Calculated properties

As1 Sc3 Se5 Y3 [Cm] was studied in DFT (r2SCAN), where its mean distance from the Se site to its 6 nearest neighbours equals 2.839 Å. Within DFT (r2SCAN), Ba4 I2 Pt1 Se1 [P2/m] is found to have a mean distance from the Se site to its 6 nearest neighbours of 3.286 Å.